Relaxed structures from a DFT study of the etch step (*Ge)2(*SiF)GeF → the surface without it + GeF2(g) (GeF2 leaving, with its neighbour's F; once the site has reacted with 1 F2) on bare Si0.5Ge0.5(100), with buckled dimers (p(2×2))

They can include metastable forms, forms that only their symmetry keeps from distorting, and reference structures, such as a clean host or a free molecule. Many lattices were held, and may come from another functional. Learned potentials proposed many of the starting structures, and made any amorphous part.

A slab (2 F, 28 Ge, 16 H and 28 Si atoms), relaxed in r2SCAN+rVV10 with the first 32 atoms held:
74
Lattice="11.0667 0 0 0 11.0667 0 0 0 22.5" pbc="T T F"
H 3.598 0.842 6.015
H 9.121 0.841 6.005
H 4.704 1.916 6.021
H 10.257 1.954 6.036
H 0.807 3.582 6.037
H 6.372 3.599 6.016
H 1.93 4.685 6.029
H 7.483 4.721 6.046
H 9.133 6.326 6.044
H 3.584 6.371 6
H 4.724 7.489 6.036
H 10.237 7.505 6.044
H 0.831 9.102 6.049
H 6.342 9.119 6.042
H 1.928 10.234 6.016
H 7.467 10.225 6.018
Ge 2.767 0 6.959
Ge 8.3 0 6.959
Si 0 2.767 6.959
Ge 5.533 2.767 6.959
Ge 2.767 5.533 6.959
Si 8.3 5.533 6.959
Si 0 8.3 6.959
Si 5.533 8.3 6.959
Si 1.383 1.383 8.343
Ge 6.917 1.383 8.343
Si 4.15 4.15 8.343
Ge 9.683 4.15 8.343
Si 1.383 6.917 8.343
Si 6.917 6.917 8.343
Ge 4.15 9.683 8.343
Ge 9.683 9.683 8.343
Si 2.708 2.822 9.67
Si 0.044 5.523 9.702
Ge 5.548 5.517 9.732
Ge 2.765 8.264 9.745
Si 8.248 8.315 9.688
Si 5.536 11.063 9.721
Ge -0.001 0.044 9.767
Ge 8.349 2.72 9.795
Ge 4.094 1.408 10.996
Ge 9.656 6.913 10.99
Si 1.411 9.695 11.049
Si 1.343 4.133 11.128
Si 6.964 4.147 11.077
Ge 4.177 6.908 11.231
Ge 6.899 9.69 11.168
Si 9.726 1.386 11.26
Si 2.729 0.015 12.366
Ge 5.534 2.786 12.417
Si 8.282 5.552 12.388
Ge 11.027 8.362 12.377
Si 0.045 2.77 12.595
Ge 2.734 5.467 12.605
Si 5.561 8.299 12.633
Ge 8.334 11.046 12.667
Si 4.113 9.777 13.809
Si 1.481 1.34 13.863
Ge 9.579 4.151 13.92
Si 7.034 6.907 13.888
Ge 1.329 6.97 13.946
Ge 6.951 1.506 14.04
Si 9.684 9.531 13.974
Ge 4.077 4.007 14.059
Si 4.809 0.749 14.687
Si 6.193 4.87 14.673
Si 10.268 6.279 14.702
Si 0.404 10.655 15.027
Ge 2.21 8.969 15.057
Ge 8.64 7.893 15.513
Ge 3.078 2.245 15.558
Ge 7.857 3.285 15.565
F 0.08 0.002 16.548
F 2.695 8.573 16.705

A slab (2 F, 28 Ge, 16 H and 28 Si atoms), relaxed in r2SCAN+rVV10 with the first 32 atoms held:
74
Lattice="11.0667 0 0 0 11.0667 0 0 0 22.5" pbc="T T F"
H 3.598 0.842 6.015
H 9.121 0.841 6.005
H 4.704 1.916 6.021
H 10.257 1.954 6.036
H 0.807 3.582 6.037
H 6.372 3.599 6.016
H 1.93 4.685 6.029
H 7.483 4.721 6.046
H 9.133 6.326 6.044
H 3.584 6.371 6
H 4.724 7.489 6.036
H 10.237 7.505 6.044
H 0.831 9.102 6.049
H 6.342 9.119 6.042
H 1.928 10.234 6.016
H 7.467 10.225 6.018
Ge 2.767 0 6.959
Ge 8.3 0 6.959
Si 0 2.767 6.959
Ge 5.533 2.767 6.959
Ge 2.767 5.533 6.959
Si 8.3 5.533 6.959
Si 0 8.3 6.959
Si 5.533 8.3 6.959
Si 1.383 1.383 8.343
Ge 6.917 1.383 8.343
Si 4.15 4.15 8.343
Ge 9.683 4.15 8.343
Si 1.383 6.917 8.343
Si 6.917 6.917 8.343
Ge 4.15 9.683 8.343
Ge 9.683 9.683 8.343
Si 2.717 2.822 9.673
Si 0.043 5.525 9.707
Ge 5.539 5.526 9.726
Ge 2.772 8.256 9.748
Si 8.241 8.317 9.687
Si 5.538 11.06 9.717
Ge 0.01 0.032 9.773
Ge 8.345 2.726 9.791
Ge 4.104 1.399 10.996
Ge 9.639 6.911 10.991
Si 1.363 4.15 11.132
Si 6.948 4.15 11.059
Si 1.422 9.68 11.068
Si 9.731 1.391 11.243
Ge 4.178 6.905 11.249
Ge 6.883 9.68 11.17
Ge 5.513 2.806 12.391
Si 8.237 5.567 12.369
Ge 11.047 8.324 12.408
Si 2.764 11.056 12.386
Si 0.063 2.762 12.567
Ge 2.726 5.48 12.644
Ge 8.353 11.038 12.635
Si 5.543 8.318 12.662
Ge 9.678 4.251 13.841
Si 1.501 1.356 13.866
Si 7.026 6.913 13.886
Si 4.028 9.703 13.885
Ge 6.883 1.425 13.97
Ge 4.135 4.008 14.018
Ge 1.435 7.071 14.037
Si 9.657 9.537 14.003
Si 0.653 10.391 14.63
Si 4.75 0.685 14.674
Si 10.354 6.368 14.707
Ge 7.729 3.431 15.105
Si 5.968 5.164 15.072
Ge 8.632 7.891 15.518
Ge 2.369 8.867 15.526
Ge 3.108 2.264 15.551
F 5.646 5.576 16.594
F 8.199 3.046 16.758

A slab (2 F, 28 Ge, 16 H and 28 Si atoms), relaxed in r2SCAN+rVV10 with the first 32 atoms held:
74
Lattice="11.0667 0 0 0 11.0667 0 0 0 22.5" pbc="T T F"
H 3.598 0.842 6.015
H 9.121 0.841 6.005
H 4.704 1.916 6.021
H 10.257 1.954 6.036
H 0.807 3.582 6.037
H 6.372 3.599 6.016
H 1.93 4.685 6.029
H 7.483 4.721 6.046
H 9.133 6.326 6.044
H 3.584 6.371 6
H 4.724 7.489 6.036
H 10.237 7.505 6.044
H 0.831 9.102 6.049
H 6.342 9.119 6.042
H 1.928 10.234 6.016
H 7.467 10.225 6.018
Ge 2.767 0 6.959
Ge 8.3 0 6.959
Si 0 2.767 6.959
Ge 5.533 2.767 6.959
Ge 2.767 5.533 6.959
Si 8.3 5.533 6.959
Si 0 8.3 6.959
Si 5.533 8.3 6.959
Si 1.383 1.383 8.343
Ge 6.917 1.383 8.343
Si 4.15 4.15 8.343
Ge 9.683 4.15 8.343
Si 1.383 6.917 8.343
Si 6.917 6.917 8.343
Ge 4.15 9.683 8.343
Ge 9.683 9.683 8.343
Si 5.535 0.003 9.723
Si 2.71 2.828 9.674
Si 0.051 5.518 9.703
Ge 5.546 5.522 9.722
Ge 2.752 8.266 9.748
Si 8.242 8.322 9.687
Ge 0.006 0.023 9.776
Ge 8.35 2.724 9.787
Ge 4.077 1.394 10.999
Ge 9.652 6.911 10.971
Si 1.355 4.141 11.144
Si 6.945 4.137 11.061
Si 1.403 9.67 11.096
Si 9.741 1.396 11.235
Ge 4.179 6.913 11.211
Ge 6.899 9.699 11.175
Si 8.285 5.537 12.345
Ge 5.53 2.78 12.416
Ge 10.997 8.306 12.435
Si 2.742 11.06 12.395
Ge 8.335 0.029 12.647
Si 0.074 2.736 12.587
Ge 2.741 5.504 12.615
Si 5.502 8.349 12.621
Ge 9.62 4.161 13.85
Si 6.919 6.851 13.79
Si 1.495 1.308 13.879
Si 4.047 9.756 13.883
Ge 6.97 1.539 14.045
Ge 1.537 7.135 14.017
Si 9.78 9.701 13.962
Ge 4.057 4.007 14.056
Si 4.834 0.727 14.658
Si 6.186 4.816 14.674
Si 10.579 6.16 14.657
Ge 8.789 7.781 15.002
Si 0.583 10.578 15.108
Ge 3.108 2.225 15.542
Ge 2.42 8.897 15.544
Ge 7.919 3.316 15.561
F 0.111 0.028 16.564
F 8.403 7.961 16.709

A slab (2 F, 28 Ge, 16 H and 28 Si atoms), relaxed in r2SCAN+rVV10 with the first 32 atoms held:
74
Lattice="11.0667 0 0 0 11.0667 0 0 0 25" pbc="T T F"
H 3.598 0.842 6.015
H 9.121 0.841 6.005
H 4.704 1.916 6.021
H 10.257 1.954 6.036
H 0.807 3.582 6.037
H 6.372 3.599 6.016
H 1.93 4.685 6.029
H 7.483 4.721 6.046
H 9.133 6.326 6.044
H 3.584 6.371 6
H 4.724 7.489 6.036
H 10.237 7.505 6.044
H 0.831 9.102 6.049
H 6.342 9.119 6.042
H 1.928 10.234 6.016
H 7.467 10.225 6.018
Ge 2.767 0 6.959
Ge 8.3 0 6.959
Si 0 2.767 6.959
Ge 5.533 2.767 6.959
Ge 2.767 5.533 6.959
Si 8.3 5.533 6.959
Si 0 8.3 6.959
Si 5.533 8.3 6.959
Si 1.383 1.383 8.343
Ge 6.917 1.383 8.343
Si 4.15 4.15 8.343
Ge 9.683 4.15 8.343
Si 1.383 6.917 8.343
Si 6.917 6.917 8.343
Ge 4.15 9.683 8.343
Ge 9.683 9.683 8.343
Si 2.717 2.821 9.673
Si 0.043 5.525 9.706
Ge 5.54 5.525 9.725
Ge 2.773 8.254 9.748
Si 8.243 8.315 9.686
Si 5.538 11.06 9.718
Ge 0.014 0.029 9.774
Ge 8.345 2.726 9.79
Ge 4.104 1.399 10.997
Ge 9.641 6.911 10.99
Si 1.364 4.148 11.13
Si 6.946 4.148 11.059
Si 1.425 9.678 11.07
Si 9.733 1.39 11.24
Ge 4.182 6.903 11.246
Ge 6.886 9.677 11.168
Ge 5.515 2.802 12.397
Si 8.239 5.565 12.364
Ge 11.051 8.32 12.409
Si 2.765 11.057 12.387
Si 0.065 2.758 12.565
Ge 2.734 5.476 12.641
Ge 8.358 11.033 12.631
Si 5.547 8.317 12.661
Ge 9.679 4.252 13.822
Si 1.501 1.355 13.867
Si 7.027 6.907 13.883
Si 4.037 9.709 13.882
Ge 6.894 1.419 13.972
Ge 4.137 4.005 14.025
Ge 1.442 7.062 14.031
Si 9.66 9.531 14.003
Si 0.653 10.39 14.63
Si 4.761 0.691 14.673
Si 10.365 6.356 14.699
Ge 7.741 3.429 15.094
Si 5.976 5.158 15.075
Ge 8.638 7.878 15.522
Ge 2.373 8.861 15.519
Ge 3.107 2.261 15.553
F 5.673 5.558 16.603
F 8.234 3.033 16.737

A slab (2 F, 28 Ge, 16 H and 28 Si atoms), relaxed in r2SCAN+rVV10 with the first 32 atoms held:
74
Lattice="11.0667 0 0 0 11.0667 0 0 0 25" pbc="T T F"
H 3.598 0.842 6.015
H 9.121 0.841 6.005
H 4.704 1.916 6.021
H 10.257 1.954 6.036
H 0.807 3.582 6.037
H 6.372 3.599 6.016
H 1.93 4.685 6.029
H 7.483 4.721 6.046
H 9.133 6.326 6.044
H 3.584 6.371 6
H 4.724 7.489 6.036
H 10.237 7.505 6.044
H 0.831 9.102 6.049
H 6.342 9.119 6.042
H 1.928 10.234 6.016
H 7.467 10.225 6.018
Ge 2.767 0 6.959
Ge 8.3 0 6.959
Si 0 2.767 6.959
Ge 5.533 2.767 6.959
Ge 2.767 5.533 6.959
Si 8.3 5.533 6.959
Si 0 8.3 6.959
Si 5.533 8.3 6.959
Si 1.383 1.383 8.343
Ge 6.917 1.383 8.343
Si 4.15 4.15 8.343
Ge 9.683 4.15 8.343
Si 1.383 6.917 8.343
Si 6.917 6.917 8.343
Ge 4.15 9.683 8.343
Ge 9.683 9.683 8.343
Si 5.535 0.002 9.716
Si 2.721 2.817 9.682
Si 0.047 5.521 9.708
Ge 5.534 5.535 9.721
Si 8.245 8.309 9.67
Ge 0.007 0.033 9.776
Ge 8.339 2.733 9.793
Ge 2.765 8.262 9.751
Ge 4.121 1.409 11.019
Ge 9.644 6.913 10.978
Si 1.361 4.139 11.142
Si 6.947 4.171 11.056
Si 1.43 9.701 11.076
Ge 6.876 9.659 11.14
Si 9.722 1.397 11.243
Ge 4.175 6.905 11.246
Si 2.774 0.001 12.401
Ge 5.552 2.835 12.416
Si 8.221 5.592 12.36
Ge 11.057 8.316 12.395
Si 0.061 2.742 12.583
Ge 2.763 5.449 12.647
Ge 8.376 10.984 12.605
Si 5.518 8.34 12.657
Ge 6.619 1.133 13.789
Ge 9.695 4.306 13.793
Si 1.526 1.371 13.894
Si 7.034 6.963 13.867
Si 4.016 9.737 13.88
Ge 1.481 7.062 14.011
Si 9.688 9.528 14.002
Ge 4.158 3.961 14.067
Si 10.398 6.409 14.631
Si 0.688 10.387 14.609
Si 4.786 0.485 15.117
Si 5.907 5.278 15.071
F 7.636 2.102 15.22
Ge 7.989 3.962 15.548
Ge 8.659 7.886 15.518
Ge 2.377 8.842 15.491
Ge 3.087 2.268 15.636
F 5.455 5.814 16.523

A slab (2 F, 28 Ge, 16 H and 28 Si atoms), relaxed in r2SCAN+rVV10 with the first 32 atoms held:
74
Lattice="11.0667 0 0 0 11.0667 0 0 0 25" pbc="T T F"
H 3.598 0.842 6.015
H 9.121 0.841 6.005
H 4.704 1.916 6.021
H 10.257 1.954 6.036
H 0.807 3.582 6.037
H 6.372 3.599 6.016
H 1.93 4.685 6.029
H 7.483 4.721 6.046
H 9.133 6.326 6.044
H 3.584 6.371 6
H 4.724 7.489 6.036
H 10.237 7.505 6.044
H 0.831 9.102 6.049
H 6.342 9.119 6.042
H 1.928 10.234 6.016
H 7.467 10.225 6.018
Ge 2.767 0 6.959
Ge 8.3 0 6.959
Si 0 2.767 6.959
Ge 5.533 2.767 6.959
Ge 2.767 5.533 6.959
Si 8.3 5.533 6.959
Si 0 8.3 6.959
Si 5.533 8.3 6.959
Si 1.383 1.383 8.343
Ge 6.917 1.383 8.343
Si 4.15 4.15 8.343
Ge 9.683 4.15 8.343
Si 1.383 6.917 8.343
Si 6.917 6.917 8.343
Ge 4.15 9.683 8.343
Ge 9.683 9.683 8.343
Si 2.706 2.818 9.686
Si 0.049 5.522 9.718
Ge 5.541 5.53 9.709
Ge 2.778 8.25 9.748
Si 8.242 8.303 9.678
Si 5.534 11.063 9.72
Ge 0.024 0.031 9.777
Ge 8.35 2.722 9.786
Ge 4.142 1.438 11.016
Si 7.004 4.214 11.027
Ge 9.662 6.936 10.995
Ge 6.851 9.637 11.149
Si 1.473 9.711 11.073
Si 9.726 1.379 11.238
Si 1.339 4.121 11.163
Ge 4.153 6.859 11.24
Si 2.794 0.038 12.431
Ge 5.563 2.925 12.359
Si 8.264 5.606 12.397
Ge 0.029 8.351 12.387
Si 11.059 2.758 12.614
Si 5.506 8.264 12.649
Ge 8.375 10.96 12.587
Ge 2.735 5.422 12.666
Ge 6.573 1.151 13.643
Si 1.455 1.352 13.897
Ge 9.44 4.074 13.916
Si 6.987 6.889 13.891
Si 3.869 9.457 13.927
Ge 1.287 6.934 13.973
Si 9.656 9.496 14
Ge 4.21 4.007 14.074
Si 4.462 0.47 14.571
Si 10.203 6.202 14.607
Si 0.633 10.359 14.627
Si 6.053 5.144 15.177
F 7.192 1.888 15.283
Ge 8.63 7.838 15.491
Ge 2.205 8.674 15.535
Ge 3.1 2.24 15.554
Ge 7.97 3.666 15.943
F 5.485 5.773 16.562

A slab (2 F, 28 Ge, 16 H and 28 Si atoms), relaxed in r2SCAN+rVV10 with the first 32 atoms held:
74
Lattice="11.0667 0 0 0 11.0667 0 0 0 25" pbc="T T F"
H 3.598 0.842 6.015
H 9.121 0.841 6.005
H 4.704 1.916 6.021
H 10.257 1.954 6.036
H 0.807 3.582 6.037
H 6.372 3.599 6.016
H 1.93 4.685 6.029
H 7.483 4.721 6.046
H 9.133 6.326 6.044
H 3.584 6.371 6
H 4.724 7.489 6.036
H 10.237 7.505 6.044
H 0.831 9.102 6.049
H 6.342 9.119 6.042
H 1.928 10.234 6.016
H 7.467 10.225 6.018
Ge 2.767 0 6.959
Ge 8.3 0 6.959
Si 0 2.767 6.959
Ge 5.533 2.767 6.959
Ge 2.767 5.533 6.959
Si 8.3 5.533 6.959
Si 0 8.3 6.959
Si 5.533 8.3 6.959
Si 1.383 1.383 8.343
Ge 6.917 1.383 8.343
Si 4.15 4.15 8.343
Ge 9.683 4.15 8.343
Si 1.383 6.917 8.343
Si 6.917 6.917 8.343
Ge 4.15 9.683 8.343
Ge 9.683 9.683 8.343
Si 5.532 0.005 9.728
Si 2.706 2.823 9.692
Si 0.041 5.525 9.715
Ge 5.553 5.518 9.715
Ge 2.783 8.248 9.743
Si 8.244 8.29 9.673
Ge 0.027 0.035 9.777
Ge 8.345 2.728 9.788
Ge 4.169 1.483 11.04
Ge 9.672 6.944 11.01
Si 7.038 4.24 11.056
Ge 6.847 9.614 11.125
Si 1.496 9.723 11.065
Si 9.719 1.381 11.228
Si 1.308 4.109 11.154
Ge 4.151 6.844 11.224
Si 2.805 0.07 12.428
Ge 5.649 2.942 12.445
Ge 0.051 8.37 12.381
Si 8.31 5.603 12.458
Ge 8.365 10.939 12.529
Si 11.019 2.768 12.628
Ge 2.694 5.434 12.625
Si 5.487 8.252 12.633
Ge 6.604 1.086 13.668
Si 1.414 1.337 13.875
Si 6.963 6.907 13.911
Si 3.841 9.42 13.922
Ge 9.423 4.04 14.033
Ge 1.271 6.929 13.961
Si 9.62 9.494 13.968
Ge 4.074 3.998 14.089
Si 4.454 0.43 14.503
Si 10.205 6.183 14.609
Si 0.591 10.343 14.592
Si 6.149 4.898 14.788
F 7.279 1.548 15.267
Ge 3.073 2.163 15.549
Ge 8.638 7.832 15.513
Ge 2.173 8.67 15.524
Ge 7.936 3.779 16.242
F 8.365 5.449 16.886

A slab (2 F, 28 Ge, 16 H and 28 Si atoms), relaxed in r2SCAN+rVV10 with the first 32 atoms held:
74
Lattice="11.0667 0 0 0 11.0667 0 0 0 25" pbc="T T F"
H 3.598 0.842 6.015
H 9.121 0.841 6.005
H 4.704 1.916 6.021
H 10.257 1.954 6.036
H 0.807 3.582 6.037
H 6.372 3.599 6.016
H 1.93 4.685 6.029
H 7.483 4.721 6.046
H 9.133 6.326 6.044
H 3.584 6.371 6
H 4.724 7.489 6.036
H 10.237 7.505 6.044
H 0.831 9.102 6.049
H 6.342 9.119 6.042
H 1.928 10.234 6.016
H 7.467 10.225 6.018
Ge 2.767 0 6.959
Ge 8.3 0 6.959
Si 0 2.767 6.959
Ge 5.533 2.767 6.959
Ge 2.767 5.533 6.959
Si 8.3 5.533 6.959
Si 0 8.3 6.959
Si 5.533 8.3 6.959
Si 1.383 1.383 8.343
Ge 6.917 1.383 8.343
Si 4.15 4.15 8.343
Ge 9.683 4.15 8.343
Si 1.383 6.917 8.343
Si 6.917 6.917 8.343
Ge 4.15 9.683 8.343
Ge 9.683 9.683 8.343
Si 5.533 0.013 9.738
Si 2.717 2.823 9.679
Si 0.032 5.533 9.705
Ge 5.558 5.513 9.719
Ge 2.779 8.249 9.741
Si 8.231 8.315 9.68
Ge 0.029 0.022 9.775
Ge 8.353 2.708 9.791
Ge 9.668 6.97 10.993
Ge 4.171 1.492 11.056
Si 1.302 4.095 11.103
Si 7.063 4.239 11.054
Si 1.5 9.722 11.073
Si 9.733 1.359 11.233
Ge 4.144 6.845 11.215
Ge 6.836 9.638 11.165
Si 2.822 0.06 12.438
Si 8.358 5.602 12.444
Ge 0.047 8.372 12.396
Ge 5.658 2.979 12.478
Si 11.038 2.773 12.578
Ge 2.633 5.447 12.568
Si 5.473 8.241 12.64
Ge 8.371 10.947 12.603
Ge 6.615 1.155 13.739
Si 1.369 1.285 13.833
Si 6.935 6.832 13.869
Si 3.841 9.417 13.932
Ge 9.3 3.844 13.974
Ge 1.188 6.867 13.957
Si 9.571 9.416 14.019
Ge 3.936 4.012 14.068
Si 10.126 5.968 14.539
Si 4.466 0.427 14.561
Si 0.55 10.287 14.582
Si 6.028 4.841 14.726
F 7.229 1.802 15.435
Ge 2.999 2.142 15.52
Ge 8.614 7.679 15.496
Ge 2.142 8.62 15.503
Ge 6.644 3.323 16.697
F 8.322 3.825 16.97

A slab (2 F, 28 Ge, 16 H and 28 Si atoms), relaxed in r2SCAN+rVV10 with the first 32 atoms held:
74
Lattice="11.0667 0 0 0 11.0667 0 0 0 25" pbc="T T F"
H 3.598 0.842 6.015
H 9.121 0.841 6.005
H 4.704 1.916 6.021
H 10.257 1.954 6.036
H 0.807 3.582 6.037
H 6.372 3.599 6.016
H 1.93 4.685 6.029
H 7.483 4.721 6.046
H 9.133 6.326 6.044
H 3.584 6.371 6
H 4.724 7.489 6.036
H 10.237 7.505 6.044
H 0.831 9.102 6.049
H 6.342 9.119 6.042
H 1.928 10.234 6.016
H 7.467 10.225 6.018
Ge 2.767 0 6.959
Ge 8.3 0 6.959
Si 0 2.767 6.959
Ge 5.533 2.767 6.959
Ge 2.767 5.533 6.959
Si 8.3 5.533 6.959
Si 0 8.3 6.959
Si 5.533 8.3 6.959
Si 1.383 1.383 8.343
Ge 6.917 1.383 8.343
Si 4.15 4.15 8.343
Ge 9.683 4.15 8.343
Si 1.383 6.917 8.343
Si 6.917 6.917 8.343
Ge 4.15 9.683 8.343
Ge 9.683 9.683 8.343
Si 2.701 2.813 9.702
Si 0.072 5.501 9.718
Ge 5.521 5.548 9.711
Si 8.235 8.308 9.669
Si 5.535 11.055 9.718
Ge 0.016 0.031 9.773
Ge 8.355 2.727 9.775
Ge 2.764 8.275 9.755
Ge 9.7 6.955 10.944
Ge 4.099 1.379 11.013
Si 6.974 4.195 11
Si 1.442 9.717 11.088
Si 9.716 1.38 11.231
Si 1.344 4.123 11.218
Ge 6.87 9.64 11.155
Ge 4.164 6.908 11.252
Ge 5.627 2.783 12.317
Si 8.242 5.646 12.305
Ge 0.029 8.317 12.394
Si 2.767 0.003 12.453
Ge 8.388 10.966 12.587
Si 11.01 2.743 12.657
Ge 2.82 5.434 12.689
Si 5.469 8.352 12.688
Ge 6.614 1.089 13.743
Si 1.54 1.446 13.94
Si 7.128 7.099 13.858
Ge 4.405 3.983 14.046
Ge 9.309 4.217 13.957
Ge 1.362 6.946 14.002
Si 9.767 9.581 13.971
Si 3.966 9.712 13.952
Si 6.679 4.918 14.433
Si 10.223 6.286 14.638
Si 0.752 10.433 14.626
Si 4.88 0.39 15.226
F 7.503 1.917 15.255
Ge 8.726 7.989 15.506
Ge 2.295 8.753 15.503
Ge 3.261 2.275 15.57
F 7.845 10.601 16.464
Ge 6.743 0.871 16.923

A slab (27 Ge, 16 H and 28 Si atoms), relaxed in r2SCAN+rVV10 with the first 32 atoms held:
71
Lattice="11.0667 0 0 0 11.0667 0 0 0 25" pbc="T T F"
H 3.598 0.842 6.015
H 9.121 0.841 6.006
H 4.704 1.916 6.021
H 10.257 1.954 6.036
H 0.807 3.582 6.037
H 6.372 3.599 6.017
H 1.93 4.685 6.029
H 7.483 4.721 6.046
H 9.133 6.326 6.044
H 3.584 6.371 6
H 4.724 7.488 6.036
H 10.237 7.505 6.044
H 0.831 9.102 6.049
H 6.342 9.119 6.042
H 1.928 10.234 6.017
H 7.467 10.225 6.018
Ge 2.767 0 6.959
Ge 8.3 0 6.959
Si 0 2.767 6.959
Ge 5.533 2.767 6.959
Ge 2.767 5.533 6.959
Si 8.3 5.533 6.959
Si 0 8.3 6.959
Si 5.533 8.3 6.959
Si 1.383 1.383 8.343
Ge 6.917 1.383 8.343
Si 4.15 4.15 8.343
Ge 9.683 4.15 8.343
Si 1.383 6.917 8.343
Si 6.917 6.917 8.343
Ge 4.15 9.683 8.343
Ge 9.683 9.683 8.343
Si 2.708 2.838 9.658
Si 0.046 5.531 9.697
Ge 5.549 5.522 9.718
Ge 2.767 8.25 9.748
Si 8.244 8.33 9.714
Si 5.551 11.042 9.741
Ge 0.009 0.026 9.778
Ge 8.348 2.706 9.774
Ge 4.043 1.362 10.966
Si 6.975 4.15 11.027
Ge 9.641 6.896 10.992
Si 1.357 4.148 11.114
Si 1.405 9.66 11.07
Si 9.74 1.405 11.242
Ge 4.189 6.899 11.235
Ge 6.892 9.691 11.262
Ge 5.477 2.828 12.323
Si 8.36 5.44 12.365
Ge 11.012 8.338 12.424
Si 2.768 11.007 12.392
Si 0.055 2.79 12.546
Ge 2.666 5.551 12.618
Ge 8.334 0.099 12.73
Si 5.558 8.22 12.717
Si 1.384 1.248 13.777
Si 7.018 6.618 13.853
Si 4.087 9.715 13.902
Ge 3.872 3.921 14.017
Ge 9.633 4.098 13.963
Si 9.535 9.49 14.046
Ge 6.858 1.796 14.126
Ge 1.417 7.111 14.067
Si 6.141 4.371 14.46
Si 4.75 0.783 14.596
Si 10.356 6.242 14.575
Si 0.569 10.3 14.61
Ge 2.939 2.133 15.472
Ge 8.603 7.679 15.497
Ge 2.375 8.915 15.546

A slab (27 Ge, 16 H and 28 Si atoms), relaxed in r2SCAN+rVV10 with the first 32 atoms held:
71
Lattice="11.0667 0 0 0 11.0667 0 0 0 25" pbc="T T F"
H 3.598 0.842 6.015
H 9.121 0.841 6.005
H 4.704 1.916 6.021
H 10.257 1.954 6.036
H 0.807 3.582 6.037
H 6.372 3.599 6.016
H 1.93 4.685 6.029
H 7.483 4.721 6.046
H 9.133 6.326 6.044
H 3.584 6.371 6
H 4.724 7.489 6.036
H 10.237 7.505 6.044
H 0.831 9.102 6.049
H 6.342 9.119 6.042
H 1.928 10.234 6.016
H 7.467 10.225 6.018
Ge 2.767 0 6.959
Ge 8.3 0 6.959
Si 0 2.767 6.959
Ge 5.533 2.767 6.959
Ge 2.767 5.533 6.959
Si 8.3 5.533 6.959
Si 0 8.3 6.959
Si 5.533 8.3 6.959
Si 1.383 1.383 8.343
Ge 6.917 1.383 8.343
Si 4.15 4.15 8.343
Ge 9.683 4.15 8.343
Si 1.383 6.917 8.343
Si 6.917 6.917 8.343
Ge 4.15 9.683 8.343
Ge 9.683 9.683 8.343
Si 2.698 2.817 9.701
Si 0.07 5.506 9.709
Ge 5.535 5.523 9.719
Ge 2.768 8.27 9.75
Si 8.229 8.32 9.671
Si 5.532 11.059 9.719
Ge 0.013 0.037 9.777
Ge 8.353 2.732 9.779
Ge 9.711 6.971 10.93
Ge 4.123 1.414 11.011
Si 6.979 4.179 11.041
Si 1.461 9.728 11.078
Si 9.692 1.368 11.237
Si 1.329 4.129 11.208
Ge 4.156 6.884 11.232
Ge 6.866 9.664 11.158
Si 8.264 5.665 12.293
Si 2.774 0.042 12.44
Ge 5.668 2.726 12.387
Ge 0.032 8.342 12.377
Si 10.984 2.76 12.639
Si 5.469 8.327 12.644
Ge 8.293 11.04 12.618
Ge 2.775 5.452 12.687
Si 7.107 7.076 13.831
Si 1.49 1.445 13.918
Si 3.918 9.594 13.935
Si 9.729 9.612 13.906
Ge 4.344 3.999 14.022
Ge 9.269 4.209 13.966
Ge 1.309 6.961 14
Ge 6.904 1.399 14.078
Si 6.614 4.872 14.374
Si 4.746 0.575 14.538
Si 10.165 6.301 14.634
Si 0.704 10.44 14.604
Ge 3.25 2.242 15.513
Ge 8.68 8.029 15.462
Ge 2.238 8.766 15.542

A slab (27 Ge, 16 H and 28 Si atoms), relaxed in r2SCAN+rVV10 with the first 32 atoms held:
71
Lattice="11.0667 0 0 0 11.0667 0 0 0 25" pbc="T T F"
H 3.598 0.842 6.015
H 9.121 0.841 6.005
H 4.704 1.916 6.021
H 10.257 1.954 6.036
H 0.807 3.582 6.037
H 6.372 3.599 6.016
H 1.93 4.685 6.029
H 7.483 4.721 6.046
H 9.133 6.326 6.044
H 3.584 6.371 6
H 4.724 7.489 6.036
H 10.237 7.505 6.044
H 0.831 9.102 6.049
H 6.342 9.119 6.042
H 1.928 10.234 6.016
H 7.467 10.225 6.018
Ge 2.767 0 6.959
Ge 8.3 0 6.959
Si 0 2.767 6.959
Ge 5.533 2.767 6.959
Ge 2.767 5.533 6.959
Si 8.3 5.533 6.959
Si 0 8.3 6.959
Si 5.533 8.3 6.959
Si 1.383 1.383 8.343
Ge 6.917 1.383 8.343
Si 4.15 4.15 8.343
Ge 9.683 4.15 8.343
Si 1.383 6.917 8.343
Si 6.917 6.917 8.343
Ge 4.15 9.683 8.343
Ge 9.683 9.683 8.343
Si 5.541 0.002 9.729
Si 2.712 2.828 9.679
Si 0.032 5.523 9.711
Ge 5.551 5.516 9.725
Ge 2.776 8.255 9.743
Si 8.238 8.31 9.696
Ge 0.018 0.026 9.76
Ge 8.358 2.713 9.79
Ge 4.114 1.426 11.012
Ge 9.623 6.895 11.01
Si 1.333 4.137 11.13
Si 6.976 4.152 11.055
Si 1.435 9.689 11.052
Si 9.743 1.364 11.227
Ge 4.181 6.898 11.228
Ge 6.887 9.688 11.176
Ge 5.594 2.805 12.446
Ge 11.058 8.32 12.369
Si 2.785 11.063 12.381
Si 8.263 5.503 12.452
Ge 8.344 -0.001 12.646
Si 0.025 2.753 12.574
Ge 2.701 5.492 12.604
Si 5.528 8.318 12.646
Si 1.493 1.36 13.84
Si 6.935 6.861 13.899
Si 4.053 9.723 13.867
Ge 9.45 3.968 13.972
Ge 4.142 4.106 14.025
Ge 1.343 7.012 13.97
Si 9.668 9.533 13.953
Ge 7.096 1.632 14.062
Si 4.897 0.762 14.588
Si 10.234 6.153 14.624
Si 0.675 10.374 14.591
Si 6.161 4.925 14.998
Ge 3.171 2.25 15.426
Ge 8.662 7.822 15.409
Ge 2.348 8.827 15.466
